Formula & Case & Functional & Remark & Result \\
\hline
interstitial Zn near the interface of amorphous SiO2 on amorphous InGaZnO4 (model 2) & 3.9 Å into the amorphous SiO2 from interface 2, bonded to 3 O at charge +2, unbonded at charge 0 & TASK & one site in one model; one charge is only metastable; the same calculation in HSE06 missed its lab check & thermodynamic transition level ε(+1/0) relative to the valence band maximum of amorphous InGaZnO$_4$ 3.18 eV \\
Sn on Ga's site with added H near the interface of amorphous Al2O3 on amorphous InGaZnO4 & 2.5 Å into the amorphous InGaZnO4 from interface 2 & HSE06 & one site in one model; one charge is only metastable; the glass itself may hold the carrier; includes a wider rearrangement of the stack; this method missed its lab check & thermodynamic transition level ε(+2/0) relative to the valence band maximum of amorphous InGaZnO$_4$ 2.82 eV \\